{"formula": "CuMg3AlTe5", "sg": "No. 4", "case": "(001)-oriented surface", "xc": "r2SCAN+rVV10", "γ_surf [J/m^2]": 0.43}
{"formula": "YSi3", "sg": "No. 166", "case": "(10-17)-oriented surface", "xc": "r2SCAN+rVV10", "γ_surf [J/m^2]": 0.89}
{"formula": "Hg4SeS3", "sg": "No. 31", "case": "(010)-oriented surface", "xc": "r2SCAN+rVV10", "γ_surf [J/m^2]": 0.31}
{"formula": "HoPt", "sg": "No. 63", "case": "(111)-oriented surface", "xc": "r2SCAN", "γ_surf [J/m^2]": 1.17}
{"formula": "Ti5Ru10Sn2Si3", "sg": "No. 12", "case": "(20-1)-oriented surface", "xc": "r2SCAN+rVV10", "γ_surf [J/m^2]": 2.84}
{"formula": "SrPd2Bi2", "sg": "No. 129", "case": "(103)-oriented surface", "xc": "r2SCAN", "γ_surf [J/m^2]": 0.64}
{"formula": "KTi5Se8", "sg": "No. 12", "case": "(20-1)-oriented surface", "xc": "r2SCAN", "γ_surf [J/m^2]": 0.23}
{"formula": "YAu4", "sg": "No. 87", "case": "(211)-oriented surface", "xc": "r2SCAN", "remark": "perhaps lowered by a distortion", "γ_surf [J/m^2]": 1.10}
{"formula": "In7GaGe7O24(CO4)", "sg": "No. 1", "case": "(110)-oriented surface", "xc": "r2SCAN", "γ_surf [J/m^2]": 0.99}
{"formula": "CsSc4N2Te3", "sg": "No. 123", "case": "(001)-oriented surface", "xc": "r2SCAN", "γ_surf [J/m^2]": 0.26}
{"formula": "Zr14NbAg2Hg2Sn", "sg": "No. 84", "case": "(310)-oriented surface", "xc": "r2SCAN+rVV10", "γ_surf [J/m^2]": 2.12}
{"formula": "LaNi2Ir3", "sg": "P6/mmm", "case": "(21-31) surface, no spin", "xc": "PBEsol", "γ_surf [J/m^2]": 2.37}